Simulation summary

Formula  Symmetry  Functional  c-axis resistivity–mean free path product [10⁻¹⁶ Ω m²]
Mg5In  R32, rhombohedral  PBEsol  9.895